Calculations on the gas-phase reaction Hf(nBu)(NMe2)3 → HfH(NMe2)3 + C4H8 (C4H8: 1-butene) with r2SCAN-D4//PBE0-D3(BJ) (remark: not checked against measurements) yield a Δ‡H at 298 K (one step) of 124.5 kJ/mol.
Calculations on the gas-phase reaction SiH3OH → SiHOH + H2 with PBE0-D3(BJ) (remark: the same calculation in ωB97M-V missed its lab check on main-group barriers) yield a one-step enthalpy of activation, 298 K of 254.7 kJ/mol and a single-step activation entropy at 298 K and 1 bar of 3 J/(mol K).